DFT results

[r2SCAN meta-GGA] gadolinium oxyorthosilicate (space group Pnma, orthorhombic): formation energy from the elements = -3.48 eV per atom
[DFT (PBEsol)] (130) Hf3InN surface (space group Cmcm, orthorhombic): specific surface energy = 1.86 J m-2
[r2SCAN meta-GGA] Ba2NF (space group R-3m): formation energy from the elements = -1.97 eV per atom
[r2SCAN meta-GGA] Ti3Ga2N (space group P4132): elastic shear modulus = 109 GPa, Young's modulus = 269 GPa